near-interface Ga-O bond (regular, non-defective) in the Al2O3/Al0.25Ga0.75N(0001) stack, 0.1 Å into the amorphous Al2O3 from interface 1, the Ga face, (0001), of Al0.25Ga0.75N against Al2O3, total charge 0, reaction: Ga-O + H2 → Ga-H + H-O
functional: RPBE
remark: one path at one site in one model; not checked against measurements
formation energy of the initial state from the neutral site and gas-phase H2: 2.17 eV
TS energy referenced to the separated reactants, neutral site and gas-phase H2: 3.32 eV
ΔE_FS vs. neutral site + H2(g): 2.82 eV

substitution step from [NbO(C2O4)(OH)(H2O)2] + C2H2O4 to [NbO(C2HO4)(C2O4)(H2O)2] + H2O in water, ligand, in any protonation state: oxalate
functional: r2SCAN-D4/SMD//B3LYP-D4 with 12 explicit outer waters
remark: not checked against measurements, and ωB97M-V/SMD's mean absolute error on binding constants is 2.5 log units
log_10 K (25 °C): -0.4